Calculated properties

Crystal, Case, Theory, Remark, Shortest adsorbate-surface Mo-Mo bond length [Å], "d_min(C–Mo), adsorbate C to surface Mo [Å]", Length of the longest C-C bond within the adsorbed species [Å], Longest Mo-C bond length in the adsorbate [Å]
Mo(C₆H₆)₂ adsorbed on Mo(321) with a precoverage of 6.6 CO nm⁻², lateral cell area: 1.67 nm², rev-vdW-DF2, a bond is so stretched that an adsorbate may be little more than its pieces, 2.53, 2.17, 1.52, 2.52